Crystal  Space group  Case  Method  Remark  Result
zinc-blende BAs  -  chromium incorporated on the boron sublattice (Cr_B), spin-polarized, total moment 2 μB at charge state +1 and 3 μB at charge state 0  hybrid DFT (HSE06)  may be a broken-symmetry spin state; such values missed their lab check  PL band width W(0 K) for electron capture by the +1 state 0.12 eV
gas-phase dissociation RhCp(CO)(thf) → RhCp(CO) + THF  -  thf: tetrahydrofuran  PBE0-D3(BJ)//ωB97X-D3(BJ)  not checked against measurements; a ground state's spin is unsure  dissociation energy at 0 K 0.95 eV
substitutional H on an O site in amorphous gallium zinc oxide (Ga/Zn = 5/1)  -  0 charge state, H–Ga bond lengths 1.65 Å and 1.95 Å, shortest H···O distance 2.55 Å  DFT (r2SCAN)  a learned potential made the glass  net Bader charge of H -0.43 e
monoclinic HfO2  P21/c  Ti on Hf's site next to interstitial N, net spin 1 μB at charge 0 and 0 μB at charge -1  HISS  one charge is never the lowest (negative U); this method missed its lab check  acceptor ionization energy (−1/0) 3.14 eV; (−1/0) thermodynamic transition level below the conduction band edge 3.44 eV
wurtzite GaN  -  calcium–magnesium defect pair (Ca_Ga–Mg_Ga), charge 0, spin 1, about C1 symmetry, nucleus: N with 3 Ga at 1.95 to 1.99 Å and 1 Ca at 2.27 Å, 3.85 Å from the atom with the most spin  DD-PBE0 on HSE06 geometries  -  isotropic hyperfine parameter A_iso of ¹⁴N 11.9 MHz; axial part b of the ¹⁴N hyperfine interaction (A∥ = a_iso + 2b) 16.4 MHz; ¹⁴N NQCC 3.43 MHz; Voronoi spin population of the atom 0.690 electrons
N dangling bond backed by three Ga, with the N replaced by Se, near the Si₃N₄/polar GaN interfaces  -  N-face GaN(000-1)/Si₃N₄, interface no. 2, 1.0 Å on the GaN side  hybrid DFT (HSE06)  one site in one model; this method missed its lab check  Fermi-contact term A_iso for N-14, atom of highest spin density, q = +1 49.6 MHz
MgZnO₂ (Pmc21) with 6.25% of the Mg sites occupied by In (1.3×10²¹ cm⁻³)  -  ordered alloy, periodically repeated neutral dopants, lattice constants fixed at the undoped r2SCAN values, no SOC  DFT (r2SCAN)  the same calculation in HSE06 missed its lab check; the Fermi level is uncertain  Fermi energy referenced to the VBM 3.376 eV; upward shift of the absorption onset energy 0.731 eV
the gas-phase reaction MoCp2 + B(OH)(OSiH3)2 → MoH(OB(OSiH3)2)Cp2  -  second reactant: a molecular model of boron's hydroxyl; surface modeled: silica  transition-state theory with Eckart tunneling on ωB97M-V//ωB97X-D3(BJ)  not checked against measurements; needs a change of spin, so may be far slower; another path, which needs no crossing of spins, may set the rate  log10 of the singlet-channel reaction efficiency k/k_coll at 100 °C in the high-pressure limit -12.9; log10 of the singlet-channel reaction efficiency k/k_coll at 200 °C in the high-pressure limit -11.7; log10 of the singlet-channel reaction efficiency k/k_coll at 300 °C in the high-pressure limit -10.9; log10 of the singlet-channel reaction efficiency k/k_coll at 400 °C in the high-pressure limit -10.3
gaseous GaMe2(OtBu)  -  name: (tert-butoxo)dimethylgallium  G0W0@ωB97X-D3(BJ)//ωB97X-D3(BJ)  -  vertical ionization energy from occupied level 1 (counted from the HOMO, degenerate levels as one) 9.6 eV
ZrSiO₄  I4₁/amd  fluorine–vacancy defect pair (F_O–V_O), charge state +1  DFT (r2SCAN)  such values missed their lab check  initial-state ΔBE(O 1s) vs. defect-free crystal (single atom at r = 2.1 Å from defect center) 0.31 eV; initial-state ΔBE(O 1s) vs. defect-free crystal (single atom at r = 2.2 Å from defect center) 0.33 eV; oxygen 1s initial-state core-level shift (CLS) in binding energy with respect to the pristine crystal, for the one atom with the lower value among 2 inequivalent types 2.8 Å from the center of the defect 0.32 eV; initial-state O 1s core-level binding energy shift relative to the pristine crystal for an atom 2.8 Å from the defect center (higher value of 2 inequivalent site types at that distance) 0.38 eV; initial-state ΔBE(O 1s) vs. defect-free crystal (single atom at r = 2.9 Å from defect center) 0.30 eV; average change in oxygen 1s binding energy from its perfect-crystal value for 2 atoms 3.3 Å from the defect center (initial-state approximation) 0.33 eV
ordered In₀.₂₅Al₀.₇₅As  P-43m  carbon interstitial (Cᵢ), ordered phase of the alloy, optimal growth conditions for incorporation, C chemical potential 0 eV relative to its elemental reference  r2SCAN with HSE06 band edges  a lower state may be missing; not checked against measurements  ΔEf(q = +2) with the Fermi energy at the VBM 3.54 eV; ΔEf(q = +1) with the Fermi energy at the VBM 3.53 eV; ΔEf(q = 0) with the Fermi energy at the VBM 4.45 eV; ΔEf(q = -1) with the Fermi energy at the VBM 5.70 eV; ΔEf(q = -2) with the Fermi energy at the VBM 7.82 eV; energy of defect formation with the Fermi level at the gap centre 4.45 eV
a-SiO₂ at a surface coverage of 4.1 OH/nm²  -  reaction (O)2ZrCl2* + H2O → (O)2ZrCl(OH)* + HCl (co-reactant's ligand exchange; following O-H* + ZrCl4 → O-ZrCl3* + HCl and then O-H* + O-ZrCl3* → (O)2ZrCl2* + HCl; the grafted Zr is bonded to two O and one OH of the surface), calculated in a cell of 1.45 square nanometers  rev-vdW-DF2//r2SCAN+rVV10  not checked against measurements; includes a rearrangement of the surface; one patch of a glass that a learned potential made  E(pre-reaction complex) − E(surface) − E(gas-phase reactant) -1.01 eV
MgO  Fm-3m  gallium–lithium defect pair (Ga_Mg–Li_Mg), ground-state structure at each charge state q  DD-r2SCAN  not checked against measurements  lowest eigenvalue of the elastic dipole tensor in charge state 0 (positive for lattice expansion) -3.0 eV; middle principal value of the elastic dipole tensor Pij at q = 0 (positive = expands the crystal) -2.2 eV; P1 in the 0 charge state (elastic dipole principal values ordered P1 ≥ P2 ≥ P3, positive for dilatation of the crystal) -2.1 eV
amorphous indium gallium zinc oxide with an atomic ratio of In:Ga:Zn = 3:2:1  -  O atom (bonded to 1 In, 2 Ga and 1 Zn; 2.93 Å from the defect) at interstitial H (charge -1; as H on metal; nearest metals In at 1.8 Å, Ga at 2.0 Å, Zn at 2.0 Å, Ga at 2.8 Å and Ga at 3.1 Å)  DFT (r2SCAN)  such values missed their lab check; a learned potential made the glass; usually not the lowest form at this charge  ¹⁷O C_Q 2.33 MHz; asymmetry parameter η of the electric field gradient tensor 0.63
interstitial H near the interfaces of the ZrO₂/SiO₂ stack on Si(001)  -  0.7 Å into amorphous SiO₂ from interface 2, the first SiO₂/ZrO₂ interface, bonded to 1 O at charge +1 and to 1 Zr at charge -1  DFT (r2SCAN)  one site in one model; one charge is only metastable; the H stays a proton, with its electrons on the stack's own atoms; the same calculation in HSE06 missed its lab check  defect level (+1/0) above EV of silicon 2.23 eV
pristine NiSi(010) in the Pnma setting with b as the smallest lattice parameter  -  C atom (in C6H7; bonded to 3 H and C) of reacted Pt(MeCp)Me3 (split into C2H6Pt (on Ni and Si), C6H7 (on Ni and Si) and CH3 (on Si)), 0.89 nm⁻² coverage  PBEsol ΔSCF on r2SCAN+rVV10 geometries  not checked against measurements; the thin slab distorts; the surface is metastable, as it has a lower form; other products may be lower  core-level C 1s binding-energy shift (relative to C bonded to 3 H and C in gaseous Pt(MeCp)Me3, after adding the adsorbate-free surface's work function) -1.17 eV
single Co adatom on Bi-substituted Cu(111) (Bi in 1/4 of the top layer)  -  -  r2SCAN+rVV10  the added element's arrangement is assumed  nearest Cu neighbor distance at the minimum-energy binding site 2.41 Å; elevation above the unadsorbed surface's outermost atom at the energetically lowest site 0.84 Å; q_Bader at the most stable adsorption site 0.20 e; size of the adatom's Hirshfeld spin moment at its lowest-energy binding site 2.06 μB
reaction Ir(cod)(Cp)* → Ir(cyclo[CCHCHCHCH])(cod)* + H* on Ir(211) precovered with 7.7 NH per nm²  -  1.82 nm² cell, cod: 1,5-cyclooctadiene  RPBE//rev-vdW-DF2  an adsorbate's ring lies on the surface, and has nearly left its metal; the reactant is unbound in this method, so this means little; the top lies below the separated reactants or products  reaction barrier measured from the adsorbed reactant -0.72 eV
YAG (Y₃Al₅O₁₂)  -  nickel incorporated on the yttrium sublattice (Ni_Y)  DD-RSH-CAM  less sure for a partly filled d or f shell; the host's gap may be too wide; this method missed its lab check  (0/+1) thermodynamic transition level above the valence band edge 2.00 eV; donor ionization energy (0/+1) 6.08 eV; acceptor ionization energy (−1/0) 2.55 eV; (−1/0) thermodynamic transition level below the conduction band edge 5.53 eV; (−2/−1) thermodynamic transition level above the valence band edge 7.61 eV; (−2/−1) thermodynamic transition level below the conduction band edge 0.47 eV
β-Si3N4(0001) with 6.0 NH2 and 6.0 NH per nm²  -  reaction N-H* + YCp3 → N-Y(C5H5)2* + CpH (first ligand exchange), 1.50 nm² cell  r2SCAN+rVV10  -  Hirshfeld charge on the reacting H atom in the transition state 0.04 e; Hirshfeld charge on the reacting Y atom in the transition state 0.72 e; top of the slab's occupied states referenced to vacuum after the step once any gaseous product has left -4.32 eV; E_LUMO of the reacted slab vs. vacuum (any gas-phase product removed) -1.87 eV; Δμ⊥ per cell after the step vs. the surface before it (positive outward, any gas product removed) -0.06 e Å
the gas-phase dissociation NbCl5(C2H4) → NbCl4(C2H4) + Cl  -  -  r2SCAN-D4//ωB97X-D3(BJ)  not checked against measurements  dissociation energy at 0 K 3.02 eV
As₂Se₃ (amorphous)  -  reaction As-Se + HCl → As-Cl + H-Se of one molecule with one As-Se bond, transition state for attack on a representative 2.41 Å As–Se bond, attacked As coordinated by 3 Se, leaving Se by 2 As at 93° to that bond  r2SCAN+rVV10  a learned potential made the glass; the highest of 2 saddles  imag. freq. (rest of host fixed) 240 cm-1; As–Se distance for the scissile bond (attacked to departing atom) 2.48 Å; distance between the attacked As and the Cl of the molecule 2.91 Å; distance between the Cl of the molecule and the transferred H 1.64 Å; distance d(Se–H) between the leaving and transferred atoms 1.68 Å
BN  F-43m  substitutional C on the B site at a perfect screw dislocation, b = 1/2⟨110⟩, u = ⟨110⟩, minimum-energy core found, linear defect density of one per 10.2 Å  dielectric-dependent r2SCAN hybrid on r2SCAN geometries  the same calculation in r2SCAN missed its lab check in Si  defect–dislocation binding energy at midgap EF, q = -1 at the core and q = +1 in the bulk, positive for attraction 1.19 eV
I_ad on the Si-terminated Mo₃Si(110) slab already bearing 3.7 PF₃ adsorbates per nm²  -  1.35 nm² of surface per periodic cell  optB88-vdW//rev-vdW-DF2  the same calculation in rev-vdW-DF2 missed its lab check on clean surfaces  adsorption energy E_ads (negative = bound) -2.40 eV; coverage-induced change in adsorption energy from the clean surface (positive if weaker) 0.15 eV